Calculated properties

r2SCAN run on Nb6O(0 1 0) surface (C2/m), terminated by half a layer of Nb2O over 2 Nb finished: direction-averaged surface stress (tensile positive) = 3.0 N/m
r2SCAN run on SrAu3Ge (P4/nmm), (100) surface, ending in half a plane of Au over SrAuGe finished: direction-averaged surface stress (tensile positive) = 0.7 N/m
r2SCAN run on ScPtBi(1 0 0) surface (F-43m), terminated by half a layer of Pt over ScBi finished: direction-averaged surface stress (tensile positive) = 0.6 N/m
r2SCAN run on PtSnTe(1 1 0) surface (P213), terminated by half a layer of Te over Pt2SnTe finished: direction-averaged surface stress (tensile positive) = 0.9 N/m
r2SCAN run on Pb2ZrTiO6(1 0 0) surface (I4mm), terminated by 2 O over Pb2ZrTiO2 finished: direction-averaged surface stress (tensile positive) = 0.7 N/m
r2SCAN run on TiSb2(1 0 0) surface (I4/mcm), terminated by Sb over Ti finished: direction-averaged surface stress (tensile positive) = 0.4 N/m
r2SCAN run on Ga4GeS7(0 1 0) surface (Pc), terminated by GaS over Ge finished: direction-averaged surface stress (tensile positive) = -0.3 N/m
r2SCAN run on LuCuAs2(0 0 1) surface (P4/nmm), terminated by half a layer of As over Lu finished: direction-averaged surface stress (tensile positive) = 0.1 N/m